DFT results

monoclinic ZrO2 in P21/c, No. 14, Zr-site Ba (Ba_Zr), charge -1, spin 1/2, about C1 symmetry, nucleus: Zr with 7 O at 2.02 to 2.35 Å, 2.14 Å from the atom with the most spin by r2SCAN on HSE06 geometries (remark: this charge is never the stable one; the isotropic part lacks core polarization; in a test radical the isotropic part was over 25% off the all-electron value) -> axial ⁹¹Zr hyperfine coupling b (A∥ = a + 2b) -2.25 MHz